DFT results

tetragonal ScTiP2 (#141), on the lattice of ScHfP2 / DFT (r2SCAN) / N(E) within ~0.2 eV of E_F 0.493 states/eV per atom
monoclinic WGeSi (#15) / HISS / N(E) within ~0.2 eV of E_F 0.264 states/eV per atom
tetragonal Sc2MnAuC (#123) / optPBE-vdW (remark: not the ground state) / N(E) within ~0.2 eV of E_F 0.845 states/eV per atom / electron spin polarization in an energy window around E_F -51.60 % / largest local spin magnetic moment μ_spin 2.029 Bohr magnetons
LaPtPb3 (I4mm) / r2SCAN+SOC / N(E) within ~0.2 eV of E_F 0.354 states/eV per atom
tetragonal Ba2Ag (#139) / DFT (PBEsol) / N(E) within ~0.2 eV of E_F 0.934 states/eV per atom / avg. Fermi velocity v_F 3.870 10⁵ m/s / Voigt–Reuss–Hill shear modulus 10.37 GPa / Hill-averaged Young's modulus 25.95 GPa / elastic stiffness coefficient c11 37.22 GPa / elastic stiffness coefficient c12 10.05 GPa
cubic ZrV3 (#225), on the lattice of TiV3 / DFT (LDA) / N(E) within ~0.2 eV of E_F 1.643 states/eV per atom / avg. Fermi velocity v_F 3.586 10⁵ m/s
tetragonal Fe2Co3Pd (#99) / DFT (r2SCAN) / N(E) within ~0.2 eV of E_F 0.857 states/eV per atom / electron spin polarization in an energy window around E_F -71.21 % / largest local spin magnetic moment μ_spin 3.171 Bohr magnetons
tetragonal Sc3Pd2Ru (#123) / DFT (r2SCAN) / N(E) within ~0.2 eV of E_F 0.518 states/eV per atom / free-carrier plasma energy averaged over all directions 5.201 eV / intraband plasma frequency ω_p (E ∥ ab) 4.626 eV / unscreened plasma frequency along c 6.194 eV / direction-averaged resistivity scaling figure of merit (ρ_0λ) 11.10 10⁻¹⁶ Ω m² / in-plane ρλ product 14.13 10⁻¹⁶ Ω m²